{"compound": "Sr2ZrMnO6 (strontium zirconium manganese oxide)", "space_group": "P4/mmm, No. 123", "method": "PET-OMat-S (machine-learned potential)", "remark": "not the ground state", "shear modulus (Hill average) [GPa]": 88.85, "Young's modulus (Hill average) [GPa]": 219.7, "elastic constant C11 [GPa]": 273.8, "elastic constant C12 [GPa]": 72.09, "elastic constant C13 [GPa]": 65.82, "elastic constant C33 [GPa]": 293.8}
{"compound": "ordered Ge0.5Si0.5O2", "space_group": "P21, No. 4", "system": "-3.6% biaxial strain in the (100) plane", "method": "HSE06 hybrid DFT", "calculated band gap [eV]": 5.78}
{"compound": "SrZrSb2", "space_group": "R-3m", "method": "DFT (PBE)", "volume [Å³/atom]": 30.8}
{"compound": "NaVS2 (sodium vanadium sulfide)", "space_group": "C2/m, No. 12", "system": "+4.5% biaxial strain in the (001) plane", "method": "r2SCAN meta-GGA", "remark": "doubtful: the cells may be in different spin or electronic states, so their differences needn't come from the stated change", "density of states within about 0.4 eV of the Fermi level [states/eV per atom]": 0.476, "largest spin moment on one atom [μB]": 1.802}